Computed values

1. tetragonal Pb2FeTaO6 in P4/mmm, +5.4% shear strain between [110] and [001]: r2SCAN (remark: not the ground state) magnetic moment 0.48 μ_B/atom
2. KZnCrF6 in Imma: PBE+U magnetic moment 0.33 μ_B/atom
3. hexagonal FeSe in P63mc: r2SCAN (remark: not the ground state) magnetic moment 1.98 μ_B/atom
4. tetragonal Mn3PtN in P-4m2, -2.4% biaxial strain in the (001) plane: LDA magnetic moment 0.00 μ_B/atom
5. tetragonal Y2MnCoPb2 in P-4m2: r2SCAN magnetic moment 0.92 μ_B/atom
6. V2S3Se, sheet, +4% biaxial strain in its plane: PBEsol magnetic moment 0.28 μ_B/atom
7. IrCo in R-3m, -2.4% biaxial strain in the (11-20) plane: SCAN magnetic moment 0.00 μ_B/atom
8. tetragonal CuFePt3Ni3 in P-4m2: RPBE magnetic moment 0.76 μ_B/atom